DFT results

| compound | symmetry | case | theory | result |
|---|---|---|---|---|
| Sn2GeSi | R3m | - | PET-MAD-S 1.6 (machine-learned potential) | bulk elastic modulus 50 GPa |
| LaLuAl2O6 | P4/mmm | - | DFT (r2SCAN) | electron band mass 0.52 m0 |
| Ni2Cu2N | P4/mmm | -0.8% uniaxial strain along [110] | DFT (PBEsol) | average strain perpendicular to the loading direction 0.290 % |
| niobium phosphide (NbP) | Fm3̄m | - | DFT (PBEsol) | density of states within about 0.2 eV of the Fermi energy 0.708 states/eV per atom; Fermi velocity averaged over the Fermi surface 6.988 10⁵ m/s |